DFT (r2SCAN) predicts that an O atom (bonded to 3 Ga at 1.86 to 1.88 Å) (the 2nd highest in coupling of 3 such) in amorphous indium gallium oxide with an atomic In:Ga ratio of 1:5 (defect-free, melt-quenched sample 4) (remark: such values missed their lab check; a learned potential made the glass) has a C_Q(¹⁷O) of 6.21 MHz and an electric field gradient asymmetry parameter of 0.21.

optB86b-vdW predicts that a bilayer of GaSe-type Ga2SSe (S-Ga-Ga-Se from the bottom) on PtSe2 in AbC BccB stacking (bottom-up stacking notation, uppercase anions, strained into a commensurate 1×1 cell) (remark: not checked against measurements; sensitive to the choice of valence shells) has an energy relative to AbC AbbA stacking of 8.86 meV per unit cell and a spacing of the atomic planes bounding the van der Waals gap of 3.123 Å.

r²SCAN on r²SCAN+rVV10 geometries gives a surface Ru atom (bonded to O and 9 Ru, and to Ru of the adsorbate; 1.1 Å below the adsorbate-free surface's top heavy atom; one of 2 alike) beside intact adsorbed (benzene)(1,3-cyclohexadiene)ruthenium on Ru(0001) with one hcp-bound O atom per four top-layer Ru atoms (2×2 periodicity) (coverage 0.99 × 10¹⁴ cm⁻²) (remark: partly dissociated, with a bond stretched by over 18%; at best metastable, as a reacted form is lower) a ground-state QTAIM charge of Ru of 0.21 e, a Bader charge of Ru with the core hole (hole charge included) of -0.10 e and a range of initial-state Ru 3d5/2 core-level shifts among like atoms (max − min) of 0.09 eV.

RPBE//r²SCAN+rVV10 gives the reaction CH3* + H* → CH4(g) (recombinative desorption) at two bonded surface atoms (In-CH3 and As-H) on otherwise clean (110)-oriented GaAs surface (1.35 nm² simulation cell) (remark: not checked against measurements) a net reaction energy to the desorbed, separated products of -0.85 eV, a reaction energy, final state = products on the surface before desorption of -0.72 eV and an energy cost of desorbing the gaseous product from the surface of -0.13 eV.

rev-vdW-DF2 predicts that the band of the O-H stretch of weakly hydrogen-bonded OH bonded to Si (the higher in wavenumber of 2 such; 3 modes per cell) at the reacting site before the step O-H* + RuCpEt(CO)2 → O-Ru(C5H5)(CO)2* + C2H6 on α-cristobalite SiO2(101) surface with 4.9 single silanol groups per nm² (slab model with a cell area of 1.6 nm²) (remark: not checked against measurements) has an infrared band strength per cell for out-of-plane polarisation of 6.8 km/mol.

rev-vdW-DF2 on r²SCAN+rVV10 geometries gives one He atom in amorphous La2O3 network (lowest-energy site in one cell, centered 2.63 Å from the nearest atom of the pristine glass, shortest contact He–O 2.67 Å) (remark: not checked against measurements; a learned potential made the glass; a structure isn't fully relaxed) an E(host + dissolved gas) − E(host) − E(free gas) of 0.11 eV.

hybrid DFT (HSE06) predicts that Sc on Al's site next to a vacancy of Al in wurtzite AlN in P63mc (charge 0, spin 3/2, about Cs symmetry, nucleus: Al with 4 N at 1.88 to 1.89 Å, 1.89 Å from the atom with the most spin, mean of 2 alike) (remark: the isotropic part lacks core polarization) has an isotropic hyperfine parameter a for ²⁷Al of -7.60 MHz and an axial part b of the aluminum-27 hyperfine interaction (A∥ = A_iso + 2b) of 0.49 MHz.

RPBE on rescaled r²SCAN geometries predicts that a free-standing 1.13 nm thick (112) film of NbAs in I41md (10 atomic layers, unlike faces with the top one Nb-terminated, with 3.2 F atoms/nm² adsorbed in an ordered layer on the top face, 300 K, current along [1-10]) (remark: not checked against measurements; functionals differ widely on its moments) has a ballistic conductance per unit width G/W of 2.38 G₀/nm, a specific ballistic conductance Gb/A of 0.161 ×10¹⁵ S/m², a ballistic G/A as a fraction of the bulk value of 2.68, a conductivity normalised by its bulk value at the same constant τ of 0.987, a majority-spin fraction of the ballistic conductance of 61 % and a ballistic conductance normalized to the clean-film value in the same crystallographic direction of 1.22.

harmonic transition-state theory on rev-vdW-DF2 gives the reaction HfCp2Cl* → HfCp2* + Cl* on Si-terminated HfSi(210) (axes b < c < a) (remark: this method missed its lab check on barriers) a log10 of the forward rate constant in s⁻¹ at 200 °C of 5.3, a log10 of the forward rate constant in s⁻¹ at 300 °C of 6.6, a log10 of the forward rate constant in s⁻¹ at 400 °C of 7.5 and a common logarithm of the rate constant of the back reaction in s⁻¹ per site, at 300 °C and unit coverages of 12.8.

HISS gives a Mo_Si center in 3C-SiC in F-43m (net spin moment: 1 μB for charge +1, 2 μB for charge 0) (remark: this method missed its lab check) a (1+/0) thermodynamic transition level above the valence band edge of 1.39 eV and a (1+/0) thermodynamic transition level below the conduction band edge of 1.36 eV.

LAK on r²SCAN geometries predicts that an In atom (neighbours O at 2.06, 2.14, 2.16, 2.18, 2.29 and 2.42 Å; nearest metal Ga at 3.08 Å; 3.84 Å from the defect) at an O vacancy holding one H (charge 0; as H on metal; the missing O was bonded to 2 In, 1 Ga and 1 Zn; nearest metals In at 2.0 Å, Zn at 2.2 Å, Ga at 2.4 Å, In at 2.9 Å and Ga at 3.5 Å) in a-InGaZnO (In:Ga:Zn = 2:3:1) (remark: a learned potential made the glass; it may ionize in a larger cell; this form is never the stable one in HSE06) has a s contribution to the local spin moment in the PAW sphere of 0.002 electrons, a p-electron spin moment of the atom within its PAW sphere of 0.003 electrons and a nd↑ − nd↓ in the atom's PAW sphere of 0.001 electrons.

DFT (r2SCAN) gives a Zn atom (bonded to 4 O; 3.18 Å from the defect) at interstitial H (charge -1; as a hydroxyl; nearest metals Zn at 2.5 Å, Zn at 2.6 Å, Zn at 2.7 Å, Zn at 2.8 Å and Zn at 2.9 Å) in amorphous indium zinc oxide with an atomic In:Zn ratio of 1:2 (remark: not checked against measurements; a learned potential made the glass; it may ionize in a larger cell; metals trap two of the electrons, and in HSE06 such forms are almost never as stable as charge +1; includes a lasting rearrangement of the glass; without the cell's charged background, about 0.2 eV higher per unit of positive charge; with the core hole its sign may differ) an initial-state Zn 1s core-level binding energy shift relative to the Zn average in the defect-free film of -0.46 eV and a Zn 1s BE shift (initial state only, same atom, defective minus pristine) of -0.47 eV.

rev-vdW-DF2//r²SCAN+rVV10 gives the reaction CH3* + H* → CH4(g) (recombinative desorption) at facing atoms of two dimer rows (Si-CH3 and Ge-H) on otherwise bare Si(001)-2×1 (computational cell spanning 2.36 nm^2) (remark: not checked against measurements; a bare dimer is flat rather than buckled in some state; a structure isn't fully relaxed) a reaction energy excluding product desorption of 1.48 eV.

RPBE//rev-vdW-DF2 predicts that HCl/PtSi(011) (b < a < c setting, Si-terminated) with 10.1 F/nm² preadsorbed (periodic surface cell of 1.58 square nanometres) (remark: the same calculation in rev-vdW-DF2 missed its lab check on clean surfaces; the surface itself rearranges; the layer rearranges into a lower form than its reference; an adsorbed state may be short-lived; the layer has a lower arrangement that the search missed; may include a further rebuilding of the surface) has an Ead (negative = bound) of 0.03 eV and a shift in adsorption energy vs. the clean surface (positive if weaker) of -0.02 eV.

r²SCAN+rVV10//rev-vdW-DF2 predicts that the reaction SiIN(CH3)2* → N(CH3)2* + SiI* on Mo/Si-terminated tetragonal MoSi2(110) (remark: the same calculation in rev-vdW-DF2 missed its lab check; an adsorbate has partly split) has an activation energy from the adsorbed reactant of 1.12 eV.

r²SCAN ΔSCF predicts that a Ga atom (with a share of the trapped electrons; neighbours O at 1.84, 1.87 and 1.88 Å; nearest metal In at 2.60 Å; 2.95 Å from the defect) at an O vacancy holding one H (charge -1; as H on metal; the missing O was bonded to 3 In and 1 Zn; nearest metals In at 2.0 Å, Zn at 2.2 Å, In at 2.3 Å, In at 2.3 Å and Ga at 3.0 Å) in a-InGaZnO (In:Ga:Zn = 3:1:1) (remark: not checked against measurements; a learned potential made the glass; it may ionize in a larger cell; metals trap two of the electrons, and in HSE06 such forms are almost never as stable as charge +1; includes a lasting rearrangement of the glass; without the cell's charged background, about 0.2 eV higher per unit of positive charge) has a Ga 2p core-level shift (CLS) from the mean Ga binding energy in the pristine film of -0.83 eV.

B2GP-PLYP-D3(BJ)//ωB97X-D3(BJ) gives the gas-phase dissociative electron attachment e⁻ + YH(NEtMe)2 → Y(NEtMe)2⁻ + H (remark: not checked against measurements) a thermochemical threshold at 0 K of 2.30 eV.

RPBE ΔSCF on r²SCAN+rVV10 geometries predicts that a surface Cu atom (bonded to 8 Cu, and to C of the adsorbate; 0.1 Å above the adsorbate-free surface's top heavy atom; one of 3 alike) beside the adsorbed product of the step CoCp(CO)2 → Co(C5H5)(CO)* + CO* on clean Cu(100) (coverage 0.99 × 10¹⁴ cm⁻²) (remark: its lab check passed, but had no case like this; the product may have lower forms) has an EB(Cu 2p3/2) (EF = 0, calibrated to one experimental line) of 932.87 eV and a Cu 2p3/2 core-level shift with respect to the substrate line of 0.06 eV.

r²SCAN+rVV10 gives a Sr_Ge center in cristobalite-like GeSe2 in I-42d a nearest-neighbour Sr–Se distance, charge state -2 of 2.92 Å and a Sr displacement from the ideal lattice site, charge state -2 of 0.08 Å.

LAK on r²SCAN geometries predicts that an In atom (neighbours O at 2.03, 2.07, 2.14, 2.14 and 2.31 Å; nearest metal In at 3.02 Å; 2.53 Å from the defect) at an O vacancy with one H 3.1 Å away (charge 0; as H on metal; the missing O was bonded to 2 In and 2 Ga; the metals nearest to the vacant site are Zn at 2.2 Å, In at 2.2 Å, In at 2.3 Å, In at 2.5 Å and Ga at 3.6 Å) in a-InGaZnO (In:Ga:Zn = 3:2:1) (remark: a learned potential made the glass; it may ionize in a larger cell; this form is never the stable one in HSE06) has a s contribution to the local spin moment in the PAW sphere of 0.007 electrons, a p-electron spin moment of the atom within its PAW sphere of 0.000 electrons and a nd↑ − nd↓ in the atom's PAW sphere of 0.001 electrons.

ωB97X-D3(BJ) predicts that the reactant complex of the gas-phase abstraction Ru(MeCp)2 + NH2 → Ru(cyclo[C(CH2)CHCHCHCH])(MeCp) + NH3 (multiplicity = 2) has a C–H separation for the bond that undergoes scission in the reaction of 1.10 Å, a MBO of the C–H bond that breaks in the reaction of 0.95, a r(N–H) for the bond made in the reaction of 2.63 Å and a MBO of the N–H bond that forms in the reaction of 0.00.

HSE06-D3(BJ)//r²SCAN+rVV10 gives the reaction SiH2CH3* → SiH(CH3)* + H* (decomposition of an adsorbed fragment; the group's H moves to a surface Ge atom that is two bonds from its site, and its Si atom bonds to a surface Ge atom that is two bonds from its site) at the two atoms of one dimer (Ge-SiH2CH3 and Ge-H) on otherwise adsorbate-free Ge(001)-(2×1) (2.56 nm² simulation cell) (remark: r2SCAN+rVV10 missed its lab check on barriers; may be too high, as neighbouring dimers tilt alike at a saddle) an activation energy Ea of 0.98 eV and a barrier for the reverse reaction of 0.77 eV.

ωB97M-V//ωB97X-D3(BJ) predicts that the reactant complex of the gas-phase insertion MoH2(EtCp)2 + SiH2 → MoH(EtCp)2(SiH3) (singlet spin state) (remark: not checked against measurements) has an enthalpy at 298 K with respect to the infinitely separated reactants of -105.6 kJ/mol.

PBE0-D3(BJ)/SMD//B3LYP-D4 with no outer waters predicts that the reaction of [Mo(OH)4(H2O)2] with C4H6O6 in water to give [Mo(C4H3O6)(OH)(H2O)2] and 3 H2O (ligand, in any protonation state: L-tartrate) (remark: not checked against measurements, and ωB97M-V/SMD's mean absolute error on binding constants is 9.3 log units) has a log10 equilibrium constant (25 °C) of 12.2.